DFT results

Formula  System  Theory  Remark  A$_{iso}$(¹⁷O) [MHz]  Principal ¹⁷O hyperfine coupling constant of smallest magnitude [MHz]  ¹⁷O HFC tensor principal value of intermediate magnitude [MHz]  Principal ¹⁷O HFCC (largest in magnitude) [MHz]
low-density a-InGaZnO$_4$ model with ρ = 5.53 g·cm⁻³  O atom (neighbours Ga at 1.82 Å (which has 3 O), Zn at 1.89 Å (4 O), Zn at 1.97 Å (4 O); 3.32 Å from the defect) at an O vacancy (charge +1; the missing O was bonded to 2 In and 1 Ga; nearest metals In at 2.0 Å, Ga at 2.0 Å, In at 2.7 Å, Ga at 2.9 Å and Zn at 3.3 Å)  HSE06 on r²SCAN geometries  not checked against measurements; a learned potential made the glass; this form is never the stable one in HSE06  -34.4  -21.8  -22.3  -59.2